| crystal | symmetry | system | functional | remark | highest Γ-point phonon frequency [1/cm] |
|---|---|---|---|---|---|
| β-Mn2V2O7 | C2/m | -2.4% biaxial strain in the (001) plane, other dimensions held | r²SCAN | without LO-TO splitting | 832 |
| tetragonal Ta4CoFe3 | P4/mmm | - | GGA-PBEsol | without LO-TO splitting | 219 |
| Co2PdNi2 | C2/m | - | EAM (force field) | without LO-TO splitting | 279 |
| Hf3PdCoNiAl3 | P-6 | - | PET-OMat-S (machine-learned potential) | without LO-TO splitting | 319 |
| monoclinic HfTiPt10 | C2/m | - | SevenNet-l3i5 (machine-learned potential) | without LO-TO splitting | 190 |
| tetragonal UAgP2 | I4/mmm | - | PET-OMat-S (machine-learned potential) | without LO-TO splitting | 337 |
| orthorhombic Mg5STe4 | Imm2 | - | PET-OMat-S+D3(BJ) (machine-learned potential) | without LO-TO splitting | 338 |
| HfTa5Si4 | P4/m | - | PET-OMat-S (machine-learned potential) | without LO-TO splitting | 449 |
| rhombohedral Mg2CdCo4O7 | R3m | - | MACE-MPA-0 (machine-learned potential) | without LO-TO splitting | 549 |
| tetragonal C8H32N4O16P4 | I-4 | at 2 GPa | r²SCAN+D3(BJ) | without LO-TO splitting | 3446 |
| La3AsS3 | P21/m | - | r²SCAN | without LO-TO splitting | 319 |
| rhombohedral Sc4RhCu2In | R-3m | - | PET-OMat-S (machine-learned potential) | without LO-TO splitting | 234 |
| tetragonal TaAgZn6 | P4/mmm | - | PET-MAD-S 1.6 (machine-learned potential) | without LO-TO splitting | 206 |
| rhombohedral Sr3In4O9 | R32 | - | SevenNet-l3i5 (machine-learned potential) | without LO-TO splitting | 608 |
| rhombohedral MgPb3Se2Te2 | R3m | - | PET-OMat-S (machine-learned potential) | without LO-TO splitting | 210 |
| tetragonal SrCuOF | P4/nmm | - | SevenNet-0 (machine-learned potential) | without LO-TO splitting | 373 |
| monoclinic CoIr2PdGe4 | Pm | - | PET-OMat-S (machine-learned potential) | without LO-TO splitting | 266 |
| tetragonal HfTiN2H2 | P4mm | - | MACE-MPA-0 (machine-learned potential) | without LO-TO splitting | 1107 |
| Ti2W3O12 | Pbcn | - | CHGNet 0.3.0 (machine-learned potential) | without LO-TO splitting | 764 |
| tetragonal RuNi3Al4 | P4/mmm | - | HSE | without LO-TO splitting | 415 |
| trigonal C6H16ClN | P31c | - | r²SCAN+D3(BJ) | without LO-TO splitting | 3128 |
| hexagonal Nb2RuAg3 | P6_3/mmc | - | r²SCAN | without LO-TO splitting | 346 |
| C2H5Cl | P21/c | at 1 GPa | HSE06+D3(BJ) | without LO-TO splitting | 3201 |
| hexagonal RhRu6Pt | P-6m2 | - | GGA-PBEsol | without LO-TO splitting | 246 |
| tetragonal HfTiZr4Si4 | P4/m | - | PET-OMat-S (machine-learned potential) | without LO-TO splitting | 411 |
| tetragonal Al2PAs | P-4m2 | - | CHGNet 0.3.0 (machine-learned potential) | without LO-TO splitting | 322 |
| Pd3IrTe6 | Cm | - | MACE-MPA-0 (machine-learned potential) | without LO-TO splitting | 162 |
| monoclinic Ba2Li4Sn2SeS5Te2 | Cm | - | PET-OMat-S+D3(BJ) (machine-learned potential) | without LO-TO splitting | 387 |
| orthorhombic Sc3Li4Si4 | Immm | - | PET-OMat-S (machine-learned potential) | without LO-TO splitting | 536 |
| trigonal NiPb4 | P3_121 | - | SevenNet-l3i5 (machine-learned potential) | without LO-TO splitting | 128 |
| PdInSn4 | P4/mmm | - | PET-OMAD-S (machine-learned potential) | without LO-TO splitting | 144 |
| Sn2BeCd3Se6 | P3m1 | - | PET-MAD-S 1.6 (machine-learned potential) | without LO-TO splitting | 433 |